DFT results

We ran PW6B95-D3(BJ)//ωB97X-D3(BJ) on the gas-phase oxidative addition RuCl2(CO)2 + CH4 → RuH(CH3)Cl2(CO)2 (remark: the same calculation in ωB97M-V missed its lab check on activation energies; a lower saddle may exist) and found that its transition-state enthalpy at 298 K (relative to the separated reactants, singlet path, step 1 of 2) is 14.1 kJ/mol.